First-principles data

| Crystal | Space group | Case | Functional | Result |
|---|---|---|---|---|
| BaI2 | #225 | - | DFT-r2SCAN | electron effective mass for density of states calculations 1.38 m₀; hole density-of-states effective mass 2.70 m₀; minimum energy separation to the next conduction band for states near the CBM 0.99 eV; m*_e along the lightest axis 0.66 m₀; largest principal value of the conduction-band effective mass tensor 0.66 m₀; splitting between the spin-up and spin-down conduction band minima 0.00 eV |
| MoTiC2 | #194 | - | DFT-r2SCAN | V/N 10.1 Å3/atom |
| Sc2SiSe | #141 | - | r2SCAN+rVV10 | K_0 84 GPa |
| TiMgTeO6 | #102 | temperature: 300 | Boltzmann equation in PET-MAD, on a structure that the potential relaxed and DFT didn't | average lattice thermal conductivity at 300 K from the Boltzmann transport equation with a machine-learned potential 13.39 W/(m K); maximum directional lattice thermal conductivity κ_lat at T = 300 K (BTE with MLIP force constants) 13.56 W/(m K); lattice contribution to the thermal conductivity at 300 K, minimized over direction (Boltzmann equation, ML interatomic potential) 13.31 W/(m K); anisotropy factor κ_lat(max)/κ_lat(min) at T = 300 K from the BTE with MLIP force constants 1.02; average isotopically pure lattice thermal conductivity at 300 K (BTE, machine-learning potential) 13.60 W/(m K); phonon ⟨Γ/ω⟩ at 300 K (MLIP, BTE) 1.36 % |